According to r2SCAN+rVV10, HSCl7 (No. 2) has an electron effective mass of 1.20 electron masses.
According to r2SCAN meta-GGA, K10PbHf3Mo12O48 (No. 148) has an electron effective mass of 11.00 electron masses.
At the r2SCAN meta-GGA level, BaCu(PO4)F (No. 19) shows an electron effective mass of 21.00 electron masses.
At the r2SCAN+rVV10 level, Li4MnSn2Se7 (Cc) shows an electron effective mass of 0.72 electron masses.
According to r2SCAN meta-GGA, K2Zn(SeO4)2·6H2O (P21/c) has an electron effective mass of 0.61 electron masses.
At the r2SCAN+rVV10 level, C4H14Cl2N2 (No. 14) shows an electron effective mass of 1.20 electron masses.
At the r2SCAN+rVV10 level, C15H14F2O3S (No. 2) shows an electron effective mass of 24.00 electron masses.
At the r2SCAN+rVV10 level, NaTlTcBr6 (No. 163) shows an electron effective mass of 5.80 electron masses.
At the r2SCAN+rVV10 level, C10H9BrO2 (P-1) shows an electron effective mass of 2.70 electron masses.
According to r2SCAN meta-GGA, K2GePoO6 (No. 146) has an electron effective mass of 0.65 electron masses.
According to r2SCAN meta-GGA, Na3DyTm2S6 (No. 12) has an electron effective mass of 0.54 electron masses.
According to r2SCAN meta-GGA, MgZnSnO4 (No. 74) has an electron effective mass of 0.29 electron masses.
According to r2SCAN+rVV10, TbHoNCl3 (No. 12) has an electron effective mass of 1.50 electron masses.
According to r2SCAN meta-GGA, BaIn(BO3)F2 (P63/m) has an electron effective mass of 0.52 electron masses.
According to r2SCAN meta-GGA, SrYCuS3 (No. 11) has an electron effective mass of 0.56 electron masses.
At the r2SCAN+U level, YCrWO6 (P-31c) shows an electron effective mass of 4.20 electron masses.
According to r2SCAN+U+rVV10, CsMnSn2Cl8 (No. 2) has an electron effective mass of 8.90 electron masses.
According to r2SCAN meta-GGA, spinel ZnAl2Se4 has an electron effective mass of 0.41 electron masses.
According to r2SCAN+rVV10, Cs2LiTlBr6 (No. 225) has an electron effective mass of 0.31 electron masses.
At the r2SCAN+rVV10 level, C15H14BrNO (No. 2) shows an electron effective mass of 4.90 electron masses.
According to r2SCAN+rVV10, C14H30N4O10 (No. 2) has an electron effective mass of 31.00 electron masses.
At the r2SCAN meta-GGA level, La4Ga6O15 (No. 46) shows an electron effective mass of 0.40 electron masses.
At the r2SCAN meta-GGA level, RbCdB3O6 (No. 15) shows an electron effective mass of 0.59 electron masses.
According to r2SCAN+rVV10, C33H24N4 (No. 1) has an electron effective mass of 3.40 electron masses.